[r²SCAN] TbTiTaN4 [Pbca]: density = 9.15 g cm⁻³, formation energy ΔEcp relative to the most competing phases = -4 meV per atom